Sn<sub>2</sub>Hg<sub>3</sub>Ag<sub>4</sub>Se<sub>9</sub> in P1, Ga<sub>Hg</sub> center (site 2 of 3), 1 in 6; DFT (r2SCAN); calculated electronic gap between occupied and empty levels 0.000 eV